According to HSE06, an added W atom (bonded to 6 O at 1.77 to 2.12 Å; 2.7 Å into the amorphous InGaZn4O7 from the interface) at W on Zn's site with added H (charge +5; 1.9 Å into the amorphous InGaZn4O7 from the interface) in a stack of a-Al₂O₃ on a-InGaZn₄O₇ (remark: one small model of the interface; includes a wider rearrangement of the stack; an unsure alignment) has a W IAO charge (ground state) of 1.98 e.